When Rb$_{2}$Cd$_{2}$OSe$_{2}$ (C2/m) is calculated with r2SCAN meta-GGA, the mean distance from Cd to its nearest neighbour is 2.113 Å.